| formula | symmetry | case | method | ionization potential [eV] |
|---|---|---|---|---|
| chalcopyrite-type ZnGeP₂(001) surface | - | half a layer of P termination above ZnGe, from the bulk band edges | r²SCAN | 5.55 |
| Be1 Se2 Zn1(110) surface | Pmc2₁ | Be1 Se2 Zn1 termination above Be1 Se2 Zn1, from the bulk band edges | HSE06 | 6.21 |